gaseous (SiCl3)2O⁻, doublet, anion of: hexachlorodisiloxane by ωB97X-D3(BJ) -> shortest Si-Cl bond length 2.037 Å, longest Si-Cl bond length 2.262 Å, shortest Si-O bond length 1.581 Å, longest Si-O bond length 1.686 Å